Simulation summary

According to DFT-HSE06, wurtzite-derived Zn2PN3 ((001) in-plane biaxial strain of +2%, no out-of-plane cell relaxation) has a theoretical smallest direct gap of 4.731 eV, an energy relative to the unstrained cell of 11.58 meV/atom and a mean in-plane stress, positive in tension of 8.503 GPa. At the HSE06+D3 level, C13H10N4O5 [C2, no. 5] shows a theoretical smallest direct gap of 3.058 eV.